Task: estimate the r2SCAN+rVV10 result for Hf(OMe)4 adsorbed on amorphous SiO2 with 2.1 OSiMe3 and 2.1 OH per nm² (intact molecule, surface coverage 0.69 nm^-2) (remark: one small patch, and a learned potential made the glass; the surface is metastable, as it has a lower form; at best metastable, as a reacted form is lower in r2SCAN+rVV10).
Answer: shortest bond from adsorbate Hf to surface O 2.39 Å, largest change in Hf-O bond length on adsorption 0.065 Å and largest change in C-O bond length on adsorption 0.017 Å